DFT results

Bi(OtBu)3 adsorbed on hydroxylated α-Al2O3(0001), with 15.3 bridging OH per nm², coverage 0.73 per nm², intact; r2SCAN+rVV10; shortest bond from adsorbate Bi to surface O 2.61 Å; shortest hydrogen bond (O-H···O, from the surface's H to the acceptor) 1.70 Å; largest change in Bi-O bond length on adsorption 0.092 Å